{"compound": "zinc-blende GeSi", "system": "Li(Si) defect, substitution level 1/27", "method": "r2SCAN+rVV10", "remark": "doubtful", "energy of substitution [eV]": 1.80}